Computed values

compound  space group  case  functional  remark  result
orthorhombic SrAu2SnSe4  I222  at 2 GPa  DFT (r2SCAN)  -  length of lattice vector a 6.785 Å; lattice parameter b 7.773 Å; unit-cell parameter c 8.161 Å; ρ_calc 7.069 g/cm³; mean NN distance 2.544 Å; shortest Sr–neighbor distance in the first coordination shell 3.163 Å
tetragonal CeCoSb2  P4/nmm  -1.6% biaxial strain in the (110) plane  PET-OMat-S (machine-learned potential)  -  total energy per atom referenced to zero strain 6.080 meV per atom; half-trace of the in-plane stress tensor (compression negative) -2.733 GPa
SnSSe  -  sheet  DFT (PBEsol)  -  calculated direct gap E_g,dir 1.358 eV
triclinic MnTiF6  P-1  -3% biaxial strain in the (010) plane, other dimensions held  BLYP  doubtful  directional harmonic mean hole mass ⟨1/m_h*⟩⁻¹ 1.703 m0
FePd8  I4/mmm  on the lattice of FeAu8  OFR2  -  net spin moment 0.7 μB/atom
monoclinic Ni4Sn3In  Cm  -  DFT (PBEsol)  -  volume per atom 17 Å³/atom
orthorhombic RuZr2N  Immm  -  MACE-MPA-0 (machine-learned potential)  -  formation energy -0.7 eV atom⁻¹
rhombohedral ordered In0.5Al0.5Te  R-3m  -  SevenNet-0 (machine-learned potential)  -  elastic constant C44 20.67 GPa; ν (Hill average) 0.273; isotropic aggregate V_P 3.140 km s⁻¹; aggregate shear-wave velocity V_S 1.754 km s⁻¹; elastic Debye temperature θ_D 188.2 K
Hf5MoRu4  P4/mmm  -  DFT (r2SCAN)  -  volume per atom 17 Å³/atom
monoclinic CuPtCo2O4  P2/m  -  DFT (PBEsol)  -  volume per atom 10 Å³/atom
monoclinic Sc3RhGaAl2SnGe  Pm  -  DFT (r2SCAN)  -  volume per atom 18 Å³/atom
orthorhombic In2Te  Fmm2  +1.8% shear strain between [100] and [010]  DFT (r2SCAN)  -  mean NN distance 3.089 Å; shortest In–neighbor distance in the first coordination shell 3.089 Å; largest In–ligand distance in the first coordination shell 3.218 Å